Computed values

Calculations on CaPd3Au2 (P6/mmm, no. 191) with DFT (r2SCAN) yield an average QTAIM atomic volume of Ca of 14.1 Å3, an average QTAIM atomic volume of Pd of 19.3 Å3 and an average QTAIM atomic volume of Au of 20.9 Å3.
With r2SCAN+rVV10, we obtain for C19H10AuClF4NPS (P-1, no. 2) an average QTAIM atomic volume of N of 15.5 Å3, an average QTAIM atomic volume of H of 6.3 Å3, an average QTAIM atomic volume of Au of 32.0 Å3, an average QTAIM atomic volume of C of 10.6 Å3, an average QTAIM atomic volume of P of 9.3 Å3 and an average QTAIM atomic volume of S of 24.8 Å3.
With r2SCAN+rVV10, we obtain for Rb3Li3As2 (R-3m) an average QTAIM atomic volume of Rb of 31.8 Å3, an average QTAIM atomic volume of Li of 4.7 Å3 and an average QTAIM atomic volume of As of 67.0 Å3.
Calculations on FrIn(SeO4)2 (P-3, no. 147) with DFT (r2SCAN) yield an average QTAIM atomic volume of Fr of 41.9 Å3, an average QTAIM atomic volume of In of 11.4 Å3, an average QTAIM atomic volume of Se of 8.5 Å3 and an average QTAIM atomic volume of O of 17.1 Å3.
Calculations on Mg8AuGa2 (Immm) with DFT (r2SCAN) yield an average QTAIM atomic volume of Mg of 7.8 Å3, an average QTAIM atomic volume of Au of 56.8 Å3 and an average QTAIM atomic volume of Ga of 49.2 Å3.
Calculations on Cs5AsSe4Cl2 (Amm2) with r2SCAN+rVV10 yield an average QTAIM atomic volume of Cs of 39.4 Å3, an average QTAIM atomic volume of As of 17.9 Å3, an average QTAIM atomic volume of Se of 42.2 Å3 and an average QTAIM atomic volume of Cl of 38.2 Å3.
With r2SCAN+rVV10, we obtain for CsTcH2Br8 (P-1, no. 2) an average QTAIM atomic volume of Cs of 36.9 Å3, an average QTAIM atomic volume of Tc of 13.7 Å3, an average QTAIM atomic volume of H of 4.3 Å3 and an average QTAIM atomic volume of Br of 34.6 Å3.
With DFT (r2SCAN), we obtain for La5NiAg2 (Pbam, no. 55) an average QTAIM atomic volume of La of 28.9 Å3, an average QTAIM atomic volume of Ni of 26.6 Å3 and an average QTAIM atomic volume of Ag of 35.8 Å3.